First-principles data

HSE06 hybrid DFT gives GaVBr4 (C2/m) a computed band gap of 0.66 eV.
r2SCAN meta-GGA gives Ti6Ru7Al16 (Fm-3m, #225) a computed band gap of 0.00 eV.
HSE06 hybrid DFT predicts that LaRh2GaSi (I4mm) has a computed band gap of 0.00 eV.
r2SCAN meta-GGA predicts that Pd6GaAl (P4/mmm, #123) has a computed band gap of 0.00 eV.
HSE06 hybrid DFT gives Ag2CrF6 (P42/mnm, #136) a computed band gap of 0.00 eV.
HSE06 hybrid DFT gives Ta2WS6 (C2/m, #12) a computed band gap of 0.00 eV.
HSE06 hybrid DFT predicts that BaHfSe3 (C2/c, #15) has a computed band gap of 0.54 eV.
r2SCAN meta-GGA predicts that NbNi4P16 (C2/c) has a computed band gap of 0.00 eV.
HSE06 hybrid DFT gives Sr2Cu(SeO3)3 (P-1) a computed band gap of 3.75 eV.
r2SCAN meta-GGA gives ScRhAu2 (I4/mmm, #139) a computed band gap of 0.00 eV.
HSE06 hybrid DFT predicts that PbTiTeO6 (P-31c, #163) has a computed band gap of 2.65 eV.
r2SCAN+rVV10 predicts that NbPo2 (R3m) has a computed band gap of 0.00 eV.
r2SCAN meta-GGA gives NiPtZn2 (P4/mmm, #123) a computed band gap of 0.00 eV.
r2SCAN+rVV10 predicts that CuGeTe4 (C2/m) has a computed band gap of 0.00 eV.
r2SCAN meta-GGA gives ZrCuIn (P63mc, #186) a computed band gap of 0.00 eV.
GW (G0W0@r2SCAN) predicts that Mg2HgZnSe4 (I-42m, #121) has a computed band gap of 2.55 eV.
r2SCAN meta-GGA predicts that Ni5Cu2Ga2 (C2/m, #12) has a computed band gap of 0.00 eV.
r2SCAN meta-GGA gives Mg2Co12P7 (P-6, #174) a computed band gap of 0.00 eV.
HSE06 hybrid DFT predicts that lithium hexafluorogallate (C2/c, #15) has a computed band gap of 9.14 eV.
HSE06 hybrid DFT predicts that Rb2CuMnSe4 (Fddd, #70) has a computed band gap of 0.31 eV.
HSE06 hybrid DFT gives CrGeMoO6 (P42nm) a computed band gap of 2.20 eV.
HSE06 hybrid DFT gives KTiVF6 (C2/c, #15) a computed band gap of 2.84 eV.
r2SCAN meta-GGA gives Sc6CoIn2 (P-62m, #189) a computed band gap of 0.00 eV.
HSE06 hybrid DFT gives RbTlPu2Cl8 (P2/m, #10) a computed band gap of 3.59 eV.
HSE06 hybrid DFT gives C2H6ClN5 (P212121, #19) a computed band gap of 5.06 eV.
HSE06 hybrid DFT gives LaGdIr2P2O2 (P4mm, #99) a computed band gap of 0.00 eV.
r2SCAN meta-GGA gives Mg2Zn2Ga3 (C2/m, #12) a computed band gap of 0.00 eV.
HSE06 hybrid DFT predicts that K4H3Br (P-3m1) has a computed band gap of 4.27 eV.
HSE06 hybrid DFT gives Sr3Hg2P4 (C2/m, #12) a computed band gap of 0.00 eV.
r2SCAN meta-GGA predicts that LiBaIn (I4/mmm, #139) has a computed band gap of 0.00 eV.
r2SCAN meta-GGA predicts that Sc4NiC2Bi (P-6m2, #187) has a computed band gap of 0.00 eV.
HSE06 hybrid DFT gives LiYMgCl6 (P-31c, #163) a computed band gap of 6.19 eV.